Formula; Space group; System; Functional; Remark; Result
rhombohedral lithium niobate; R3c, #161; point defect Pb(Li); r²SCAN with HSE06 band edges; such peaks were too low in GaN; luminescence band maximum for radiative capture of an electron by the defect with charge +2 1.74 eV
gas-phase reaction of the iridium amidinate complex Ir(Me-amd)(CO)2 with OH to form Ir(CH3NC(CH3)NCH2)(CO)2 and H2O; -; Me-amd: N,N'-dimethylacetamidinate; ωB97M-V//ωB97X-D3(BJ); this method missed its lab check on transition metals' reaction enthalpies; "ΔrH(298 K) -124.5 kJ mol⁻¹; ΔG of reaction at 100 °C and 1 bar -121.7 kJ mol⁻¹; ΔG of reaction at 200 °C and 1 bar -121.8 kJ mol⁻¹; ΔG of reaction at 300 °C and 1 bar -122.0 kJ mol⁻¹; ΔG of reaction at 400 °C and 1 bar -122.3 kJ mol⁻¹"
α-alumina; R-3c, #167; Zn(Al)–Cu(i), charge +1, spin 1/2, about C1 symmetry, nucleus: Al with 6 O at 1.83 to 1.97 Å and 1 Cu at 2.28 Å, 2.28 Å from the atom with the most spin; DFT-HSE06; -; "e²qQ/h of ²⁷Al -1.89 MHz; ηQ 0.13; Voronoi atomic spin population ρ -0.003 electrons; s-orbital spin population in the atom's PAW sphere -0.001 electrons; p-orbital spin population in the atom's PAW sphere -0.001 electrons; d-projected spin magnetization within the atom's PAW sphere -0.001 electrons"
CH3CH2I(ads) on CH2CHCHCH2-precovered Mo(110) with a CH2CHCHCH2 areal density of 1.8 × 10^14 cm⁻²; -; supercell area of 1.12 nm²; rev-vdW-DF2; the layer has a lower arrangement that the search missed; "shortest adsorbate-to-substrate I–Mo bond distance 2.79 Å; C–H bond length in the adsorbate 1.10 Å; length of the C–C bond in the adsorbed state 1.51 Å; C–I bond length in the adsorbate 2.32 Å"
MgZnO2 (Pmc21) with Sn on 12.5% of the Zn sites (2.6×10²¹ cm⁻³); -; ordered alloy, periodic array of neutral dopants, at the undoped r2SCAN lattice, no spin-orbit coupling; HSE06 on r²SCAN geometries; "not checked against measurements; the host is distorted throughout the cell"; "CB velocity ratio (doped/undoped, corrected for zone folding, at the EF expected for 1 e⁻ per dopant) 0.75; spectral weight of the unfolded conduction band at the level corresponding to one electron per dopant 74 %; fraction of conduction-band weight on tin at the level one electron per dopant would fill to 11 %; fraction of the conduction band on the replaced host atom prior to doping, at the filling level for one electron per dopant 3.9 %"
the transition state of the gas-phase protolysis MoOCl3 + (CH3)2NNH2 → MoO(CH3N(CH3)NH)Cl2 + HCl; -; doublet path; ωB97X-D3(BJ); -; "bond-breaking Mo···Cl distance 3.24 Å; Mayer bond order of the scissile molybdenum–chlorine bond 0.21; bond-breaking H···N distance 1.24 Å; Mayer bond order of the scissile hydrogen–nitrogen bond 0.44; incipient Mo–N bond distance 2.09 Å; Mayer bond order (MBO) of the Mo–N bond being formed 1.07"
bilayer of ZrSSe (S-Zr-Se from the bottom) in AbC BcA stacking; -; bottom-up stacking notation, uppercase anions; r²SCAN+rVV10; not checked against measurements; "VB edge position at Γ relative to E_vac on the upper side -6.262 eV; share of the VBM partial charge density in layer 1 from the bottom 8 %; share of the VBM partial charge density in layer 2 from the bottom 92 %; EC(M) − E_vac,top -5.367 eV; layer 1 character of the conduction-band minimum (bottom layer = 1) 70 %; layer 2 character of the conduction-band minimum (bottom layer = 1) 30 %"
the gas-phase protolysis GeCl2F2 + HF → GeClF3 + HCl; -; -; PW6B95-D3(BJ)//ωB97X-D3(BJ); the same calculation in ωB97M-V missed its lab check on activation energies; ΔH‡ (298 K, singlet path, vs. separated reactants) 93.3 kJ mol⁻¹
graphite(0001) with adsorbed CF2; -; associative (non-dissociative) adsorption at 0.77 nm⁻²; r²SCAN+rVV10; -; "net QTAIM charge of the adsorbate -0.03 e; change in work function on adsorption (ΔΦ) 0.05 eV"
hydroxylated hexagonal La2O3(0001), with 10.0 OH per nm²; -; "O atom (in C4H10AlO; bonded to C and Al, and to La of the surface; accepting 2 H bonds from O) of the adsorbed product of the step O-H* + AlMe2(OiPr) → O-AlMe(OiPr)* + CH4, coverage 0.83 per nm²"; r²SCAN on r²SCAN+rVV10 geometries; "one of several forms of this termination; the surface is metastable, as it has a lower form; the product may have lower forms; a little less sure, as it converged slowly"; "Bader charge of O with the core hole (hole charge included) -0.79 e; Bader electrons gained by the adsorbate upon core-hole creation (overestimates the charge transfer) 0.13"
niobium arsenide; I4_1md, #109; unsupported (001) film with a thickness of 2.95 nm, made, non-symmetric slab, 20 layers of atoms, niobium-terminated upper face decorated with ordered hydrogen adatoms (8.3 nm⁻²), at 300 K, current parallel to the less resistive <100> axis in the film plane; PBEsol on rescaled r²SCAN geometries; "not checked against measurements; functionals differ widely on its moments"; "width-normalised ballistic conductance for a chemical potential shift of -0.2 eV 13.6 G₀/nm; width-normalised ballistic conductance for a chemical potential shift of -0.1 eV 12.7 G₀/nm; width-normalised ballistic conductance for a chemical potential shift of +0.1 eV 6.04 G₀/nm; width-normalised ballistic conductance for a chemical potential shift of +0.2 eV 4.92 G₀/nm"
silicon; -; Bi(Si)–Pt(Si), charge 0, spin 1/2, about Cs symmetry, nucleus: Si with 3 Si at 2.32 to 2.35 Å and 1 Pt at 2.33 Å, 2.33 Å from the atom with the most spin; DFT-HSE06; the ground state is unsure; "Voronoi atomic spin population ρ 0.067 electrons; s-orbital spin population in the atom's PAW sphere 0.001 electrons; p-orbital spin population in the atom's PAW sphere 0.023 electrons; d-projected spin magnetization within the atom's PAW sphere 0.002 electrons"